## wolframite InTaO₄
G0W0@r2SCAN (with r2SCAN's spin-orbit coupling added) results
calculated direct QP gap (G₀W₀+SOC): 5.94 eV
calculated minimum direct gap minus fundamental gap from G0W0 with spin-orbit coupling: 0.22 eV

## Ba2AuInO4 (P4/mmm)
G0W0@r2SCAN (with r2SCAN's spin-orbit coupling added) results
calculated direct QP gap (G₀W₀+SOC): 3.57 eV
calculated minimum direct gap minus fundamental gap from G0W0 with spin-orbit coupling: 0.31 eV